{"compound": "zirconium hafnium silicide ZrHf3Si8", "space_group": "Amm2", "method": "DFT-r2SCAN", "ΔHf [eV/atom]": -0.58}
{"compound": "HgCdSTe", "space_group": "R3m", "method": "DFT-PBE", "ΔHf [eV/atom]": -0.30}
{"compound": "MnFeSi4", "space_group": "I422", "method": "DFT-PBEsol", "ΔHf [eV/atom]": -0.38}
{"compound": "zirconium molybdenum telluride ZrMoTe4", "space_group": "Pmn2_1", "method": "DFT (LDA)", "remark": "doubtful: it includes the strain energy of another functional's geometry", "ΔHf [eV/atom]": -0.48}
{"compound": "K4PbCTe", "space_group": "R3m", "method": "PET-OMat-S+D3(BJ) (machine-learned potential)", "ΔHf [eV/atom]": 0.07}
{"compound": "Ge3As4", "space_group": "P31c", "method": "SevenNet-l3i5 (machine-learned potential)", "ΔHf [eV/atom]": 0.08}
{"compound": "sodium bismuth hafnium oxide NaBiHf2O6", "space_group": "Fm-3m", "method": "DFT-PBEsol", "ΔHf [eV/atom]": -2.56}
{"compound": "potassium gold iron fluoride KAuFeF5", "space_group": "Imma", "method": "PBE+U", "ΔHf [eV/atom]": -2.27}
{"compound": "L11 NiCu", "method": "DFT-PBEsol", "ΔHf [eV/atom]": 0.01}
{"compound": "GeBiSb3S7", "space_group": "P3m1", "method": "rVV10", "ΔHf [eV/atom]": -0.39}
{"compound": "GeSc2Te4", "space_group": "I-4m2", "method": "MACE-MPA-0 (machine-learned potential)", "ΔHf [eV/atom]": -0.83}
{"compound": "Ti3Ta3C4N2", "space_group": "P4mm", "method": "DFT-r2SCAN", "remark": "doubtful: it includes the strain energy of another functional's geometry", "ΔHf [eV/atom]": -1.14}
{"compound": "Ge5C3", "space_group": "Amm2", "method": "rVV10", "remark": "doubtful: it includes the strain energy of another functional's geometry", "ΔHf [eV/atom]": 0.87}
{"compound": "intermetallic MgY2NiCd", "space_group": "Cmmm", "method": "PET-OMat-S (machine-learned potential)", "ΔHf [eV/atom]": -0.35}
{"compound": "titanium gallium tin germanide Ti2Ga2SnGe", "space_group": "P4mm", "method": "SevenNet-l3i5 (machine-learned potential)", "ΔHf [eV/atom]": -0.40}
{"compound": "gallium aluminum nitride Ga2AlN3", "space_group": "P3m1", "system": "P3m1-type order, 33% pairs of dissimilar atoms", "method": "PET-OMAD-S (machine-learned potential)", "ΔHf [eV/atom]": -0.90}